First-principles data

Within DFT (PBEsol), In_Ga (site 2 of 5) in Ba2CuGa7 [Cmm2, orthorhombic] (site fraction 1/21) is found to have an energy of substitution of 0.27 eV.
Na2CdSiSeS3 [Cm, monoclinic] was studied in DFT (PBEsol), where its CBM effective mass equals 0.26 m₀.
A neutral Rb vacancy in RbTlClBr [P4/mmm] (32-atom cell, from the pure elements) was studied in PET-OMat-S (machine-learned potential), where its defect formation enthalpy ΔHf equals 3.43 eV.
Within DFT-LDA, a (001)-oriented slab of HfVO4 (approximately 10 Å in thickness, {110}-oriented in the parent tetragonal frame, selenium in place of the outermost oxygen) (remark: doubtful) is found to have a density of electronic states g(E) within roughly 0.2 eV on either side of the Fermi level of 0.480 states/eV per atom and a spin polarisation of the electronic states near the Fermi level of 93.29 %.